DFT results

harmonic transition-state theory on r2SCAN+rVV10//rev-vdW-DF2 predicts that the elementary reaction SiH2I2* → SiH2I* + I* on the Si-terminated (111) surface of C54-phase TiSi2 at a preadsorbed Cl coverage of 10.3 nm⁻² (in-plane cell area 1.36 nm²) (remark: the same calculation in rev-vdW-DF2 missed its lab check on clean surfaces' barriers; the surface itself rearranges; the layer rearranges into a lower form than its reference; the layer has a lower arrangement that the search missed; the barrier may be too high, as the path starts above the reactants' lowest state; counts from the reactant's rearranged layer; the top may be too high, as its layer is in a higher form than the reactant's; may include a further rebuilding of the surface; no saddle was found on the path) has a decadic logarithm of the forward rate coefficient in s⁻¹ at 200 °C of -13.1, a decadic logarithm of the forward rate coefficient in s⁻¹ at 300 °C of -8.4 and a decadic logarithm of the forward rate coefficient in s⁻¹ at 400 °C of -5.1.
harmonic transition-state theory on optB88-vdW//rev-vdW-DF2 gives the reaction Rh(CH2CHCH2)(CO)2* → Rh(CH2CHCH2)(CO)* + CO* on Rh(100) (remark: the same calculation in rev-vdW-DF2 missed its lab check on barriers; it probably has a faster way to split) a decadic logarithm of the forward rate coefficient in s⁻¹ at 200 °C of 12.8, a decadic logarithm of the forward rate coefficient in s⁻¹ at 300 °C of 12.9, a decadic logarithm of the forward rate coefficient in s⁻¹ at 400 °C of 13.0, a 300 °C reverse rate constant per site at unit coverages, log10(k/s⁻¹) of 9.6 and a log10 of the reaction probability per incident gas molecule at 300 °C of 0.0.
harmonic transition-state theory on rev-vdW-DF2 gives the reaction Al(N(CH3)2)* → Al* + N(CH3)2* on Al/Rh-terminated RhAl(110) precovered with 5.9 P per nm² (in-plane cell area 1.01 nm²) (remark: this method missed its lab check on clean surfaces' barriers; the surface itself rearranges; the barrier may be too high, as the path starts above the reactants' lowest state) a decadic logarithm of the forward rate coefficient in s⁻¹ at 200 °C of -0.9, a decadic logarithm of the forward rate coefficient in s⁻¹ at 300 °C of 1.6, a decadic logarithm of the forward rate coefficient in s⁻¹ at 400 °C of 3.4 and a 300 °C reverse rate constant per site at unit coverages, log10(k/s⁻¹) of 10.1.
harmonic transition-state theory on RPBE//rev-vdW-DF2 predicts that the surface reaction *HCl → *Cl + *H on the Ir(111) surface already carrying 7.8 chlorine atoms per nm² (in-plane cell area 1.03 nm²) (remark: the search may have missed a lower arrangement of the layer) has a decadic logarithm of the forward rate coefficient in s⁻¹ at 200 °C of -0.1, a decadic logarithm of the forward rate coefficient in s⁻¹ at 300 °C of 2.0, a decadic logarithm of the forward rate coefficient in s⁻¹ at 400 °C of 3.4, a 300 °C reverse rate constant per site at unit coverages, log10(k/s⁻¹) of 8.6 and a log10 of the reactive sticking coefficient at 300 °C, neglecting site blocking by the layer of -13.1.
harmonic transition-state theory on r2SCAN+rVV10//rev-vdW-DF2 predicts that the reaction CH3C(CH2)CH2* → tmm* + H* on Al-terminated NiAl(100) (tmm: trimethylenemethane) (remark: the same calculation in rev-vdW-DF2 missed its lab check on barriers) has a decadic logarithm of the forward rate coefficient in s⁻¹ at 200 °C of 5.3, a decadic logarithm of the forward rate coefficient in s⁻¹ at 300 °C of 6.7, a decadic logarithm of the forward rate coefficient in s⁻¹ at 400 °C of 7.6 and a 300 °C reverse rate constant per site at unit coverages, log10(k/s⁻¹) of -0.9.
harmonic transition-state theory on optB88-vdW//rev-vdW-DF2 predicts that the reaction MoH2(EtCp)2* → MoH2(cyclo[C(CH2CH2)CHCHCHCH])(EtCp)* + H* on Mo(110) (remark: the same calculation in rev-vdW-DF2 missed its lab check on barriers; an adsorbate's ring lies on the surface, and has nearly left its metal; it probably has a faster way to split) has a decadic logarithm of the forward rate coefficient in s⁻¹ at 200 °C of 5.5, a decadic logarithm of the forward rate coefficient in s⁻¹ at 300 °C of 6.6, a decadic logarithm of the forward rate coefficient in s⁻¹ at 400 °C of 7.5 and a 300 °C reverse rate constant per site at unit coverages, log10(k/s⁻¹) of 2.4.
harmonic transition-state theory on rev-vdW-DF2 predicts that HfNI3* → HfNI2* + I* on Hf/N-terminated HfN(100) (remark: this method missed its lab check on barriers; the saddle has no imaginary mode on a rigid slab) has a decadic logarithm of the forward rate coefficient in s⁻¹ at 200 °C of 9.0, a decadic logarithm of the forward rate coefficient in s⁻¹ at 300 °C of 9.6, a decadic logarithm of the forward rate coefficient in s⁻¹ at 400 °C of 10.0 and a 300 °C reverse rate constant per site at unit coverages, log10(k/s⁻¹) of 11.1.
harmonic transition-state theory on rev-vdW-DF2 gives Al(CH2CHCH2)Cl* → AlCl* + CH2CHCH2* on Al-terminated Ni2Al3(10-11) (remark: this method missed its lab check on barriers) a decadic logarithm of the forward rate coefficient in s⁻¹ at 200 °C of 5.5, a decadic logarithm of the forward rate coefficient in s⁻¹ at 300 °C of 7.0, a decadic logarithm of the forward rate coefficient in s⁻¹ at 400 °C of 8.0 and a 300 °C reverse rate constant per site at unit coverages, log10(k/s⁻¹) of 3.5.
harmonic transition-state theory on optB88-vdW//rev-vdW-DF2 gives the reaction Cu(acac)* → Cu(CH3C(O)CHC(CH2)O)* + H* on Al/Cu-terminated θ-CuAl2(101) (acac: acetylacetonate) (remark: the same calculation in rev-vdW-DF2 missed its lab check on barriers) a decadic logarithm of the forward rate coefficient in s⁻¹ at 200 °C of 1.2, a decadic logarithm of the forward rate coefficient in s⁻¹ at 300 °C of 3.0 and a decadic logarithm of the forward rate coefficient in s⁻¹ at 400 °C of 4.3.
harmonic transition-state theory on RPBE//rev-vdW-DF2 predicts that the reaction CH3C(CH2)CH2* → CH2CCH2* + CH3* on Al/Cu-terminated η2-CuAl(001) (axes b < c < a) has a decadic logarithm of the forward rate coefficient in s⁻¹ at 200 °C of -6.4, a decadic logarithm of the forward rate coefficient in s⁻¹ at 300 °C of -3.1, a decadic logarithm of the forward rate coefficient in s⁻¹ at 400 °C of -0.7 and a 300 °C reverse rate constant per site at unit coverages, log10(k/s⁻¹) of -4.8.
harmonic transition-state theory on rev-vdW-DF2 gives the reaction SiH2Cl2* → SiHCl2* + H* on Si-terminated PtSi(011) (axes b < a < c) precovered with 3.8 CH2CHCH2 per nm² (in-plane cell area 1.58 nm²) (remark: this method missed its lab check on clean surfaces' barriers) a decadic logarithm of the forward rate coefficient in s⁻¹ at 200 °C of 3.2, a decadic logarithm of the forward rate coefficient in s⁻¹ at 300 °C of 4.6, a decadic logarithm of the forward rate coefficient in s⁻¹ at 400 °C of 5.6, a 300 °C reverse rate constant per site at unit coverages, log10(k/s⁻¹) of 0.6 and a log10 of the reactive sticking coefficient at 300 °C, neglecting site blocking by the layer of -7.8.
harmonic transition-state theory on r2SCAN+rVV10//rev-vdW-DF2 predicts that the reaction Ru(acac)3* → Ru(CH3C(O)CHC(CH2)O)(acac)2* + H* on Ru(0001) precovered with 3.1 C2H5 per nm² (1.59 nm² cell, acac: acetylacetonate) (remark: the same calculation in rev-vdW-DF2 missed its lab check on clean surfaces' barriers; may be too fast, as any rise to the separated fragments isn't counted) has a decadic logarithm of the forward rate coefficient in s⁻¹ at 200 °C of 8.4, a decadic logarithm of the forward rate coefficient in s⁻¹ at 300 °C of 9.1 and a decadic logarithm of the forward rate coefficient in s⁻¹ at 400 °C of 9.7.